{"formula": "SiO2(101) surface (α-cristobalite) bearing 4.9 OH/nm² as single silanols", "case": "reaction O-AlMe(OiPr)* + H → O-Al(OiPr)* + CH4 (ligand's removal by a hydrogen atom; following O-H* + AlMe2(OiPr) → O-AlMe(OiPr)* + CH4; the grafted Al is bonded to one O and one OH of the surface), 1.63 nm² cell", "xc": "ωB97M-V//r2SCAN+rVV10", "remark": "not checked against measurements", "adsorption energy prior to reaction, negative for binding [eV]": 0.12, "overall reaction energy, from separated reactants to separated products [eV]": -0.66, "reaction energy ΔE, separated reactants → adsorbed products (before desorption) [eV]": -0.89, "energy of desorption of the gaseous product [eV]": 0.23}